{"formula": "AgNa2RbO2", "sg": "I4/mmm, #139", "case": "using the CsNa2AgO2 cell parameters", "xc": "PBEsol", "Hill-averaged shear modulus G_H [GPa]": 8.44, "VRH-averaged elastic modulus E [GPa]": 23.22, "elastic stiffness constant C11 [GPa]": 56.45, "elastic stiffness constant C12 [GPa]": 21.47, "elastic stiffness constant C13 [GPa]": 24.86}
{"formula": "TaTi2O6", "sg": "P-31c", "xc": "MACE-MPA-0 (machine-learned potential)", "Hill-averaged shear modulus G_H [GPa]": 90.71, "VRH-averaged elastic modulus E [GPa]": 233.9, "highest Gamma-point phonon wavenumber of the calculated cell [cm^-1]": 647.9, "energy relative to the P-31m ordering with 67% unlike pairs [meV per atom]": 49.98, "Poisson's ratio ν_H in the Hill approximation": 0.289, "polycrystalline longitudinal sound velocity [km/s]": 6.998}